Simulation summary

* gaseous Cr(C2H4)(CO)5, name: pentacarbonyl(ethylene)chromium: ωB97M-V without VV10//ωB97X-D3(BJ) μ_tot 2.45 D